DFT results

r2SCAN gives the complex formed by Y at the Ti position and F at the O position in anatase titanium dioxide (No. 141) (defect charge of 0) (remark: such values missed their lab check, which had only other elements) a Ti 2p ΔBE (initial state, defective minus perfect crystal, 2-atom average at 2.5 Å from the defect center) of -0.22 eV and an initial-state Ti 2p core-level binding energy shift relative to the pristine crystal for an atom 4.1 Å from the defect center of -0.14 eV.